First-principles data

LaAg4 in I4/mmm; LDA; D(E) averaged from about 0.2 eV below to about 0.2 eV above EF: 0.427 states/eV per atom
tetragonal Al₂CTe in P4̄m2, no. 115; r2SCAN; D(E) averaged from about 0.2 eV below to about 0.2 eV above EF: 0.158 states/eV per atom; Fermi velocity averaged over the Fermi surface: 3.686 10⁵ m/s
tetragonal V₃Mo₅ in P4/mmm, no. 123, at 16 GPa; PBEsol (remark: doubtful: the average over energy may be far from the value at the Fermi level itself, and can even change the other way); D(E) averaged from about 0.2 eV below to about 0.2 eV above EF: 0.530 states/eV per atom
WPtCd in P4/nmm, +3% biaxial strain in the (001) plane, other dimensions held; LAK; D(E) averaged from about 0.2 eV below to about 0.2 eV above EF: 0.522 states/eV per atom
tetragonal Mg₄RhCd in P4/mmm, no. 123; r2SCAN+SOC; D(E) averaged from about 0.2 eV below to about 0.2 eV above EF: 0.295 states/eV per atom
tetragonal Nb₃CoMo₄ in P4/mmm, no. 123; optB86b-vdW; D(E) averaged from about 0.2 eV below to about 0.2 eV above EF: 0.918 states/eV per atom; spin polarization near the Fermi level: -12.79 %; maximum local spin moment: 1.144 μB
orthorhombic HfZr₃CN₃ in Pmm2, no. 25; HSE03 (remark: doubtful: the k-mesh, or the interpolation on it, may be too coarse); D(E) averaged from about 0.2 eV below to about 0.2 eV above EF: 0.268 states/eV per atom
tetragonal La₅Ag in P4/mmm, no. 123; LDA; D(E) averaged from about 0.2 eV below to about 0.2 eV above EF: 1.535 states/eV per atom
In3Al2P4Sb in R3m, on the lattice of In3Ga2P4Sb; LDA; D(E) averaged from about 0.2 eV below to about 0.2 eV above EF: 0.069 states/eV per atom
tetragonal LaRuIrB₂ in I4̄m2, no. 119; LDA; D(E) averaged from about 0.2 eV below to about 0.2 eV above EF: 0.266 states/eV per atom
cubic ScPdSn in F4̄3m, no. 216; LDA; D(E) averaged from about 0.2 eV below to about 0.2 eV above EF: 0.941 states/eV per atom; Fermi velocity averaged over the Fermi surface: 3.324 10⁵ m/s; isotropic shear modulus μ (Hill approximation): 36.25 GPa; Hill-averaged Young's modulus: 98.35 GPa; C11: 168.1 GPa; C12: 87.53 GPa
full-Heusler TiMn₂Si; r2SCAN+rVV10 (remark: doubtful); D(E) averaged from about 0.2 eV below to about 0.2 eV above EF: 0.641 states/eV per atom; Fermi velocity averaged over the Fermi surface: 2.522 10⁵ m/s; spin polarization near the Fermi level: -99.55 %; maximum local spin moment: 1.360 μB